Computed values

A neutral K monovacancy in KAuI4 [No. 14] (24-atom host supercell) was studied in DFT (r2SCAN), where its total magnetic moment per cell equals 1 μB and its maximum atom-resolved spin moment equals 0.133 μB. BaSr2Pd2Cd2 [No. 15] was studied in DFT-PBEsol (remark: doubtful: it relaxed to a cell whose proportions differ from the given one's by over 8%), where its computed bandgap energy equals 0.00 eV.